Calculated properties

1. non-crystalline InGaZnO4 formed by cooling at 3 kelvin per picosecond, In atom (with a share of the trapped electrons; neighbours O at 2.13, 2.14, 2.16, 2.32 and 2.38 Å; nearest metal In at 2.95 Å; 2.51 Å from the defect) at interstitial H (charge -1; as a hydroxyl; nearest metals In at 2.5 Å, Zn at 2.6 Å, In at 2.6 Å, Ga at 2.8 Å and Zn at 2.8 Å): r2SCAN (remark: a learned potential made the glass; it may ionize in a larger cell; metals trap two of the electrons, and in HSE06 such forms are almost never as stable as charge +1) number of s electrons gained within the atom's sphere on introducing the defect 0.06
2. a-In–Ga–Zn–O with cation ratio In:Ga:Zn = 4:2:3, Zn atom (with a share of the trapped electrons; neighbours O at 1.94, 2.11 and 2.11 Å; nearest metal Ga at 2.46 Å; 4.82 Å from the defect) at interstitial H (charge -1; as a hydroxyl; nearest metals In at 2.3 Å, In at 2.5 Å, Zn at 2.5 Å, In at 2.6 Å and In at 2.8 Å): r2SCAN (remark: a learned potential made the glass; metals trap two of the electrons, and in HSE06 such forms are almost never as stable as charge +1) number of s electrons gained within the atom's sphere on introducing the defect 0.07